| Crystal | System | Method | Remark | Defect level (+4/+3) above E_V of 4H-SiC [eV] | Defect level (+3/+2) above E_V of 4H-SiC [eV] | Defect level (+2/0) above E_V of 4H-SiC [eV] |
|---|---|---|---|---|---|---|
| substitutional Si on the C site near the SiO2/4H-SiC(11-20) interface | 3.7 Å into the 4H-SiC from interface 2, at a site bonded to 4 Si | HISS | one site in one model; includes a wider rearrangement of the stack; not converged with the cell's size; its depth differs with its charge; the same calculation in HSE06 missed its lab check | 1.04 | 1.11 | 1.82 |